crystal, symmetry, system, observed, theory, bulk modulus B [GPa]
monoclinic Ti₃MnB₄, Pm, spin-restricted, -, r2SCAN, 235
Ti4Al3, P6/mmm, -, -, r2SCAN+rVV10, 125
tetragonal ThCr₂Si₂, I4/mmm, -, -, r2SCAN, 116
hexagonal Zr₆MnBi₂, P-62m, -, -, r2SCAN, 99
monoclinic Mg₂Cd₃TeS₄, Cm, -, -, r2SCAN, 54
rock-salt ThN, Fm-3m, -, "bulk modulus 175 GPa (NaCl-type, synchrotron XRD)", r2SCAN, 186
FeCo4Al3, P4/mmm, -, -, r2SCAN, 192
monoclinic ZrV₃O₉, Cc, -, -, r2SCAN+U, 35